DFT results

compound	case	functional	remark	log10 of the rate of crossing the barrier in s⁻¹ (from the gas at 1 Torr, per free site, 100 °C)	log10 of the rate of crossing the barrier in s⁻¹ (from the gas at 1 Torr, per free site, 200 °C)	log10 of the rate of crossing the barrier in s⁻¹ (from the gas at 1 Torr, per free site, 300 °C)	log10 of the rate of crossing the barrier in s⁻¹ (from the gas at 1 Torr, per free site, 400 °C)	log10 of the rate constant of crossing the barrier in s⁻¹ (from the adsorbed state, 100 °C)	log10 of the rate constant of crossing the barrier in s⁻¹ (from the adsorbed state, 200 °C)
low-cristobalite SiO$_2$(101) with 4.9 single silanol groups per square nanometre	reaction O-Cr(C5H5)* + H2O → O-Cr(OH)* + CpH (co-reactant's ligand exchange; following O-H* + CrCp2 → O-Cr(C5H5)* + CpH; the grafted Cr is bonded to one O and one OH of the surface), in-plane supercell area 1.63 nm²	transition-state theory on rev-vdW-DF2//r2SCAN+rVV10	r2SCAN+rVV10 missed its lab check on barriers; a lower path may exist; the products lie above the transition state	-0.8	-0.5	-0.3	-0.1	0.3	2.7